Ag2FeGeTe4 [I-42m] by GGA-PBEsol (remark: not the ground state) → formation enthalpy 0.22 eV atom⁻¹; vs expt.: Ag2FeGeTe4 (phase not stated): formation enthalpy -166.6 kJ/mol (298 K, EMF)
Co6 Ge6 Ti1 [#191] by GGA-PBEsol → V/N 12.5 Å³/atom